Calculated properties

| Crystal | Symmetry | System | Theory | Remark | Result |
|---|---|---|---|---|---|
| surface reaction CH2C(C)CC(CH)CH2_ads → CH2C(C)CC(CH)CH_ads + H_ads on single-crystal Ru(10-15) | - | - | rev-vdW-DF2 | this method missed its lab check | activation barrier from the adsorbed reactant 1.01 eV |
| WCl6 adsorbate on a substrate-free MoS2 monolayer | - | adsorbed without dissociation, 0.72/nm² | r²SCAN+rVV10 | - | deformation energy of the surface 0.00 eV; deformation energy of the adsorbate 0.00 eV; interaction energy of the deformed adsorbate and surface -0.52 eV; nonlocal dispersion term of the adsorption energy -0.38 eV |
| surface step AlH(CH3)2Cl* + Rh(PF3)2* → Al(CH3)2Cl* + RhH(PF3)2* on the Al/Rh-terminated (110) face of RhAl | - | - | harmonic transition-state theory on r²SCAN+rVV10//rev-vdW-DF2 | the same calculation in rev-vdW-DF2 missed its lab check on barriers; a bond is so stretched that an adsorbate may be little more than its pieces; the barrier may be far too high, as the path may not begin at the reactant's lowest pose; only an estimate, as no saddle converged | log10 of the forward rate constant in s⁻¹ (200 °C, per site at unit coverages) -3.3; log10 of the forward rate constant in s⁻¹ (300 °C, per site at unit coverages) -0.7; log10 of the forward rate constant in s⁻¹ (400 °C, per site at unit coverages) 1.1 |
| α-cristobalite SiO2(101) functionalized with 4.9 NH2 groups per square nanometer | - | reaction N-H* + SiCl4 → N-SiCl3* + HCl (first ligand exchange), simulation cell of area 1.63 nm² | transition-state theory on HSE06-D3(BJ)//r²SCAN+rVV10 | r2SCAN+rVV10 missed its lab check on barriers; the surface is metastable, as it has a lower form | log10 of the rate of crossing the barrier in s⁻¹ (from the gas at 1 Torr, per free site, 100 °C) 3.2; log10 of the rate of crossing the barrier in s⁻¹ (from the gas at 1 Torr, per free site, 200 °C) 2.7; log10 of the rate of crossing the barrier in s⁻¹ (from the gas at 1 Torr, per free site, 300 °C) 2.3; log10 of the rate of crossing the barrier in s⁻¹ (from the gas at 1 Torr, per free site, 400 °C) 2.1; log10 of the rate constant of crossing the barrier in s⁻¹ (from the adsorbed state, 100 °C) 9.4; log10 of the rate constant of crossing the barrier in s⁻¹ (from the adsorbed state, 200 °C) 10.2 |
| AlN | P63mc | wurtzite structure, in biaxial tension in (10-10), equal strains in the plane, free along its normal | r2SCAN meta-GGA | - | distance between the Al-N neighbours that the load stretches most (at 0% biaxial strain) 1.899 Å; distance between the Al-N neighbours that the load stretches most (at 0.8% biaxial strain) 1.908 Å; distance between the Al-N neighbours that the load stretches most (at 2% biaxial strain) 1.923 Å; distance between the Al-N neighbours that the load stretches most (at 4% biaxial strain) 1.952 Å; distance between the Al-N neighbours that the load stretches most (at 6% biaxial strain) 1.984 Å; distance between the Al-N neighbours that the load stretches most (at 8% biaxial strain) 2.020 Å |
| solid ZnO | P63mc | etch reaction ZnO(s) + 2 HCl(g) + PEt3(g) → ZnCl2(PEt3)(g) + H2O(g) | r²SCAN+rVV10 | - | overall reaction energy per atom removed -1.17 eV |
| silicon (Si) | - | pair made of Se on a lattice site and As on a lattice site, μ_tot(q = +1) = 0 μB, μ_tot(q = 0) = 1 μB | HISS | from an extrapolated curve; such barriers missed their lab check, and real ones can be far lower | classical capture barrier from the configuration-coordinate curves (electron capture at charge +1) 0.08 eV |
| rock salt ZnO with Mg on 8.33% of the cation sites | - | stress-free, one quasi-random Zn44Mg4O48 cell | r²SCAN+rVV10 | this method missed its lab check | energy relative to the wurtzite phase 118.3 meV per formula unit |